Simulation summary

| crystal | space group | case | method | result |
|---|---|---|---|---|
| FeTcF7 | P-1 | transition: Néel | r²SCAN+U fit to orders, mean field | MFA antiferromagnetic transition temperature T_N by energy-mapping analysis 313 K |
| AlV2O4 | I41md | - | r²SCAN+U | heat of formation -2.77 eV per atom |
| La4Ga9Ge | Amm2 | - | DFT-r2SCAN | average volume per atom 22.3 Å^3/atom |
| RbHgCl3 | R-3c | - | DFT-HSE06 | calculated direct gap E_g^dir 4.38 eV |